{"compound": "Ir2Zn3Sn2", "space_group": "P63/mmc", "method": "r2SCAN", "occupation n_5p per Sn atom": 2.8, "Sn 5p-band center vs. E_F (occupied states) [eV]": -3.63}
{"compound": "C2H12Cl2N8O10Sr", "space_group": "P-1", "method": "r2SCAN+rVV10", "occupation n_2p per C atom": 1.6, "centroid of the occupied C 2p PDOS (E_VBM = 0) [eV]": -5.85, "occupation n_2p per O atom": 4.7, "centroid of the occupied O 2p PDOS (E_VBM = 0) [eV]": -3.35, "occupation n_2p per N atom": 3.8, "centroid of the occupied N 2p PDOS (E_VBM = 0) [eV]": -4.68}
{"compound": "V2Se9", "space_group": "C2/c, #15", "method": "r2SCAN+rVV10", "occupation n_3d per V atom": 3.9, "centroid of the occupied V 3d PDOS (E_VBM = 0) [eV]": -1.77, "occupation n_4p per Se atom": 4.2, "centroid of the occupied Se 4p PDOS (E_VBM = 0) [eV]": -3.23}
{"compound": "PbCdZnO4", "space_group": "Imma, #74", "method": "r2SCAN", "occupation n_6s per Pb atom": 1.0, "centroid of the occupied Pb 6s PDOS (E_VBM = 0) [eV]": -7.28, "occupation n_6p per Pb atom": 0.9, "centroid of the occupied Pb 6p PDOS (E_VBM = 0) [eV]": -3.70, "occupation n_4d per Cd atom": 9.9, "centroid of the occupied Cd 4d PDOS (E_VBM = 0) [eV]": -6.43}
{"compound": "Y2Pd5Ga5", "space_group": "Pmmm", "method": "r2SCAN", "occupation n_4p per Ga atom": 2.3, "Ga 4p-band center vs. E_F (occupied states) [eV]": -3.48}
{"compound": "La2AgSn", "space_group": "Fm-3m, #225", "method": "r2SCAN", "occupation n_5s per Sn atom": 1.4, "Sn 5s-band center vs. E_F (occupied states) [eV]": -7.36, "occupation n_5p per Sn atom": 2.9, "Sn 5p-band center vs. E_F (occupied states) [eV]": -1.88}
{"compound": "Ti5Pd5Pt2", "space_group": "C2/m, #12", "method": "r2SCAN", "occupation n_3d per Ti atom": 2.8, "Ti 3d-band center vs. E_F (occupied states) [eV]": -2.00, "occupation n_4d per Pd atom": 9.2, "Pd 4d-band center vs. E_F (occupied states) [eV]": -3.71, "occupation n_5d per Pt atom": 8.9, "Pt 5d-band center vs. E_F (occupied states) [eV]": -3.79}
{"compound": "ZrTaN", "space_group": "P4/nmm", "method": "r2SCAN", "occupation n_4d per Zr atom": 2.6, "Zr 4d-band center vs. E_F (occupied states) [eV]": -3.45, "occupation n_5d per Ta atom": 3.9, "Ta 5d-band center vs. E_F (occupied states) [eV]": -2.07, "occupation n_2p per N atom": 4.1, "N 2p-band center vs. E_F (occupied states) [eV]": -5.35}
{"compound": "KUH2Br8", "space_group": "P-1", "method": "r2SCAN+rVV10", "occupation n_3p per K atom": 6.0, "centroid of the occupied K 3p PDOS (E_VBM = 0) [eV]": -12.41, "occupation n_6d per U atom": 2.5, "occupation n_5f per U atom": 2.8, "centroid of the occupied U 5f PDOS (E_VBM = 0) [eV]": -0.86, "occupation n_1s per H atom": 0.5}
{"compound": "Ba4YPd3O12", "space_group": "R-3m, #166", "method": "r2SCAN", "occupation n_2p per O atom": 5.0, "O 2p-band center vs. E_F (occupied states) [eV]": -2.27}
{"compound": "Zr8S3", "space_group": "C2/m, #12", "method": "r2SCAN", "occupation n_4d per Zr atom": 3.2, "Zr 4d-band center vs. E_F (occupied states) [eV]": -1.73, "occupation n_3p per S atom": 4.5, "S 3p-band center vs. E_F (occupied states) [eV]": -5.84}
{"compound": "La3CoSn7", "space_group": "Amm2, #38", "method": "r2SCAN", "occupation n_5s per Sn atom": 1.4, "Sn 5s-band center vs. E_F (occupied states) [eV]": -7.17, "occupation n_5p per Sn atom": 2.5, "Sn 5p-band center vs. E_F (occupied states) [eV]": -2.47}
{"compound": "Li4Fe3V3W2O16", "space_group": "P1", "method": "r2SCAN+U", "occupation n_3d per Fe atom": 6.0, "centroid of the occupied Fe 3d PDOS (E_VBM = 0) [eV]": -4.56, "occupation n_3d per V atom": 3.1, "centroid of the occupied V 3d PDOS (E_VBM = 0) [eV]": -2.65, "occupation n_5d per W atom": 3.0, "centroid of the occupied W 5d PDOS (E_VBM = 0) [eV]": -6.38}
{"compound": "GdNi2Sn2", "space_group": "P4/nmm, #129", "method": "r2SCAN", "occupation n_5s per Sn atom": 1.4, "Sn 5s-band center vs. E_F (occupied states) [eV]": -7.96, "occupation n_5p per Sn atom": 3.0, "Sn 5p-band center vs. E_F (occupied states) [eV]": -3.21}
{"compound": "C2H5N9O", "space_group": "P2_1/c, #14", "method": "r2SCAN+rVV10", "occupation n_2p per N atom": 3.2, "centroid of the occupied N 2p PDOS (E_VBM = 0) [eV]": -4.70}
{"compound": "Sr2MnPd3As4", "space_group": "P-4m2", "method": "r2SCAN", "occupation n_4p per As atom": 4.0, "As 4p-band center vs. E_F (occupied states) [eV]": -3.44}
{"compound": "SrRhZn3", "space_group": "P4/nmm", "method": "r2SCAN", "occupation n_4d per Rh atom": 8.9, "Rh 4d-band center vs. E_F (occupied states) [eV]": -2.24, "occupation n_3d per Zn atom": 10, "Zn 3d-band center vs. E_F (occupied states) [eV]": -7.21}
{"compound": "NbRh2", "space_group": "Cmmm, #65", "method": "r2SCAN", "occupation n_4d per Nb atom": 4.0, "Nb 4d-band center vs. E_F (occupied states) [eV]": -3.28, "occupation n_4d per Rh atom": 8.2, "Rh 4d-band center vs. E_F (occupied states) [eV]": -3.25}
{"compound": "ZnInGaTeS3", "space_group": "P1, #1", "method": "r2SCAN+rVV10", "occupation n_3p per S atom": 4.8, "centroid of the occupied S 3p PDOS (E_VBM = 0) [eV]": -2.68}
{"compound": "bismuth selenide (Bi2Se3)", "space_group": "C2/m, #12", "method": "r2SCAN+rVV10", "occupation n_6s per Bi atom": 1.9, "centroid of the occupied Bi 6s PDOS (E_VBM = 0) [eV]": -10.53, "occupation n_6p per Bi atom": 2.4, "occupation n_4p per Se atom": 4.5, "centroid of the occupied Se 4p PDOS (E_VBM = 0) [eV]": -2.33}
{"compound": "IrCuZn2", "space_group": "Pmmn, #59", "method": "r2SCAN", "occupation n_5d per Ir atom": 8.6, "Ir 5d-band center vs. E_F (occupied states) [eV]": -2.48, "occupation n_3d per Cu atom": 9.8, "Cu 3d-band center vs. E_F (occupied states) [eV]": -3.08, "occupation n_3d per Zn atom": 10, "Zn 3d-band center vs. E_F (occupied states) [eV]": -7.37}
{"compound": "Ca3Co(SeO3)4", "space_group": "I4_1/a, #88", "method": "r2SCAN+U", "occupation n_3d per Co atom": 7.2, "centroid of the occupied Co 3d PDOS (E_VBM = 0) [eV]": -2.56, "occupation n_4p per Se atom": 2.1, "centroid of the occupied Se 4p PDOS (E_VBM = 0) [eV]": -5.14, "occupation n_2p per O atom": 5.0, "centroid of the occupied O 2p PDOS (E_VBM = 0) [eV]": -2.94}
{"compound": "Ag2Ga", "space_group": "Cmcm", "method": "r2SCAN", "occupation n_4d per Ag atom": 9.8, "Ag 4d-band center vs. E_F (occupied states) [eV]": -5.13, "occupation n_4s per Ga atom": 1.4, "Ga 4s-band center vs. E_F (occupied states) [eV]": -6.20, "occupation n_4p per Ga atom": 2.5, "Ga 4p-band center vs. E_F (occupied states) [eV]": -3.55}
{"compound": "Cu4AgAl3", "space_group": "Pmma, #51", "method": "r2SCAN", "occupation n_3d per Cu atom": 9.7, "Cu 3d-band center vs. E_F (occupied states) [eV]": -3.72, "occupation n_4d per Ag atom": 9.8, "Ag 4d-band center vs. E_F (occupied states) [eV]": -5.75, "occupation n_3p per Al atom": 2.7, "Al 3p-band center vs. E_F (occupied states) [eV]": -4.20}
{"compound": "U2NpN6", "space_group": "C2/m, #12", "method": "r2SCAN", "occupation n_5f per Np atom": 3.7, "centroid of the occupied Np 5f PDOS (E_VBM = 0) [eV]": -1.93, "occupation n_2p per N atom": 3.5, "centroid of the occupied N 2p PDOS (E_VBM = 0) [eV]": -3.10}
{"compound": "C10H16O4S2", "space_group": "P-1, #2", "method": "r2SCAN+rVV10", "occupation n_3p per S atom": 3.9, "centroid of the occupied S 3p PDOS (E_VBM = 0) [eV]": -2.23}
{"compound": "KYMo2O8", "space_group": "Pbcn, #60", "method": "r2SCAN", "occupation n_2p per O atom": 4.8, "centroid of the occupied O 2p PDOS (E_VBM = 0) [eV]": -2.02}